{"formula": "AlCu intermetallic", "sg": "C2/m, no. 12", "case": "neutral aluminum-on-copper antisite defect (Al_Cu), 36-atom cell", "xc": "GGA-PBE", "average outward movement of the atoms coordinating the defect site [angstrom]": 0.019, "maximum atomic displacement in the host lattice [angstrom]": 0.070}
{"formula": "PtMn", "sg": "P4/mmm", "case": "neutral Mn vacancy, 32-atom cell", "xc": "GGA-PBE", "average outward movement of the atoms coordinating the defect site [angstrom]": -0.024, "maximum atomic displacement in the host lattice [angstrom]": 0.049}